At the r²SCAN level, a Zn atom (bonded to 4 O; 3.04 Å from the defect) at interstitial H (charge -1; as H on metal; nearest metals Zn at 1.6 Å, Zn at 1.7 Å, Zn at 3.0 Å, Ga at 3.1 Å and Zn at 3.2 Å) in amorphous InGaZnO$_4$ (a-InGaZnO$_4$) (remark: such values missed their lab check; a learned potential made the glass; usually not the lowest form at this charge) shows a ⁶⁷Zn NMR quadrupolar coupling parameter C_Q of 32.1 MHz and an EFG asymmetry parameter η of 0.26.

According to r2SCAN ΔSCF on HSE06 geometries, a Si atom (bonded to 4 O at 1.58 to 1.80 Å; 5.6 Å from the defect's centre; 4.5 Å into the amorphous SiO2 from the interface) at an O vacancy with added H (charge +3; 0.4 Å into the amorphous InGaZnO4 from the interface) in a stack of a-SiO$_2$ on a-InGaZnO$_4$ (model 2) (remark: atoms' shifts narrowly missed their lab check; one small model of the interface; includes a wider rearrangement of the stack; atoms move off their sites; the passivant doesn't stay bonded at the defect; the frozen core made Si's shifts 12% too large in test molecules) has a Si 2p BE shift (reference: mean peak position inside the amorphous SiO$_2$, defect absent) of 2.07 eV.

At the r2SCAN+rVV10 level, the ligand transfer F* + SiCl2(CH3)2 → Cl* + SiFCl(CH3)2, which hands Cl to a top Ga atom (originally bonded to 5 F) on GaF$_3$(01-12) at its fivefold site (2.01 nm² cell) (remark: this method missed its lab check on barriers; the ligand ends on another atom) shows a maximum energy climb along the path through desorption, from any state to a later one of 0.98 eV.

According to ωB97M-V/SMD//B3LYP-D4, wet-chemical scission of the organosilicate low-k model compound SiF$_3$–CH$_3$ at its Si–C bond by OH⁻ plus N(CH$_3$)$_4$⁺ in aqueous medium (3 further explicit waters, etchant at 1 mol/L, its parts already together, associative path) (remark: this method missed its lab check; the change with temperature is unreliable) has a Gibbs free energy barrier at 80 °C (largest rise from the reactants or any preceding minimum) of 147.7 kJ/mol and a decadic logarithm of the Eyring–Polanyi rate per bond in s⁻¹ at 80 °C with the pre-formed etchant complex at 1 mol dm⁻³ of -9.0.

At the r2SCAN+rVV10//rev-vdW-DF2 level, hydrogen transfer to the surface ((CH$_3$)$_3$CN* → CH$_3$C(CH$_2$)(CH$_3$)N* + H*) on tetragonal MoSi$_2$(112) with Si termination and an initial Si adatom density of 16.9 nm⁻² (1.24 nm² cell) (remark: not checked against measurements; the surface itself rearranges; the layer rearranges into a lower form than its reference; the layer has a lower arrangement that the search missed) shows an energy of reaction with all species adsorbed separately of -0.77 eV.

According to RPBE + dilute-defect thermodynamics, a native Al interstitial in Al$_2$Ca (space group Fd-3m) (remark: not checked against measurements; a host atom left its site as it relaxed) has an effective defect formation energy in the stoichiometric compound at low temperature of 2.84 eV.

According to PBEsol on rescaled r2SCAN geometries, a free-standing 1.87 nm thick (101) film of CuAl2 (space group I4/mcm) (30 atomic layers, both faces Al-terminated and cut 0.34 Å above the next Cu layer, 300 K, current along [1-1-1]) (remark: not checked against measurements) has a ballistic conductance per unit width at E − E$_F$ = -0.2 eV of 14.0 G₀/nm, a ballistic conductance per unit width at E − E$_F$ = -0.1 eV of 15.1 G₀/nm, a ballistic conductance per unit width at E − E$_F$ = +0.1 eV of 14.4 G₀/nm and a ballistic conductance per unit width at E − E$_F$ = +0.2 eV of 14.2 G₀/nm.

According to HSE, an O vacancy (charge +1; the missing O was bonded to 3 Ga; nearest metals Ga at 1.8 Å, Ga at 1.8 Å, Ga at 2.4 Å, Ga at 3.3 Å and Zn at 3.4 Å) in amorphous oxide with a metal composition of In:Ga:Zn = 1:2:1 (remark: not checked against measurements; a learned potential made the glass) has an energy with respect to the mean of the two adjacent charge states (positive means this state is never stable) of 0.63 eV.